Task: estimate the r²SCAN+rVV10 result for In2GaSbSe3 (P3m1).
Answer: formation energy -0.53 eV per atom

Q: What does r²SCAN+D4 give for hexagonal GST147?
A: The formation energy is -0.11 eV per atom.
In the lab, GeSb4Te7 (P-3m1) shows a formation enthalpy of -135.32 kJ/mol (layered tetradymite-like, 298 K, silver-saturated, extrapolated from 455-505 K, EMF of galvanic cells).